Task: estimate the DFT-PBE result for monoclinic Zn$_8$S$_7$Se [Pm, #6] (+3% uniaxial strain along [010]).
Answer: maximum distance from S to its first-shell neighbors 2.393 Å and avg. transverse strain ε$_T$ -0.855 %

Q: What does rev-vdW-DF2 give for monoclinic SnWS$_2$Se$_2$ [P2/m, #10] (at 4 GPa)?
A: The maximum distance from S to its first-shell neighbors is 2.661 Å and the ΔV/V is -8.231 %.

Q: What does DFT-PBEsol give for orthorhombic AgAuS [Fddd, #70] (-1.2% biaxial strain in the (001) plane)?
A: The maximum distance from S to its first-shell neighbors is 2.309 Å and the out-of-plane strain normal to (001) is 2.218 %.

Task: estimate the DFT-PBE result for orthorhombic In$_2$GaS$_3$ [Immm, #71] (-0.75% biaxial strain in the (001) plane).
Answer: maximum distance from S to its first-shell neighbors 2.840 Å and out-of-plane strain normal to (001) 0.647 %

Q: What does r2SCAN+D3(BJ) give for TaW3S8 [Pmm2] (-2% biaxial strain in the (010) plane)?
A: The maximum distance from S to its first-shell neighbors is 2.433 Å and the out-of-plane strain normal to (010) is 0.631 %.

Task: estimate the DFT-PBEsol result for Zn7SSe6 [Imm2] (-1.2% uniaxial strain along [100]).
Answer: maximum distance from S to its first-shell neighbors 2.351 Å and avg. transverse strain ε$_T$ 0.369 %

Q: What does DFT-r2SCAN give for triclinic Ag$_2$MgHgAs$_2$S$_6$ [P1, #1] (-0.75% uniaxial strain along [100])?
A: The maximum distance from S to its first-shell neighbors is 2.885 Å and the avg. transverse strain ε$_T$ is 0.248 %.

Q: What does DFT (LDA) give for Cs2FeGaS4 [C2] (+3% biaxial strain in the (001) plane)?
A: The maximum distance from S to its first-shell neighbors is 2.268 Å and the out-of-plane strain normal to (001) is -1.123 %.